Simulation summary

crystal	symmetry	functional	formation energy [eV per atom]
Sc3V2Si3	P63/mcm	r2SCAN	-0.72
K2GeTeS2	C2/m	r2SCAN+rVV10	-0.98
La2Pm3PuN6	C2/m	r2SCAN	-1.59
Cs3Pu3SnS8	R-3m	r2SCAN+rVV10	-1.66
Sc2BiTe	R3m	r2SCAN+rVV10	-1.03
La3CoGe3	C2/m	r2SCAN	-0.76
PrAu2In4	Pnma	r2SCAN	-0.53
Li2SrNiH8	P-3m1	r2SCAN	-0.36
Sc2Mg2Hf	I4/mmm	r2SCAN	-0.03
Bi2NiScO6	Pc	r2SCAN+U	-1.86
KSi2BO6	P212121	r2SCAN	-2.85
Ti2NiZn2	P4/nmm	r2SCAN	-0.27